Within HSE06-D3(BJ)//r2SCAN+rVV10, the etch step (*O)2SiCl2 + HCl(g) + H2O(g) → (*O)SiCl3 + *OH + H2O(g) (HCl breaking the Si-O back bond, with H2O as the proton's relay; once the site has reacted with 1 HCl) on (101)-oriented α-cristobalite SiO$_2$ with 4.9 single surface silanol groups per square nanometer (1.63 nm² surface cell) (remark: not checked against measurements; a better way to the gas may need less) is found to have a desorption energy of the gas-phase product of 0.58 eV.
Within ωB97M-V//r2SCAN+rVV10, the reaction O-H* + HfCl4 → O-HfCl3* + HCl (first ligand exchange) on hydroxylated monoclinic HfO$_2$(001) with 7.6 bridging OH/nm² (1.06 nm² surface cell) (remark: r2SCAN+rVV10 missed its lab check on barriers; a higher saddle may lie on the way; a lower path may exist; the saddle covers only a later part of the step; the saddle covers only part of the step) is found to have a ΔE‡_rev (adsorbed products) of 0.69 eV.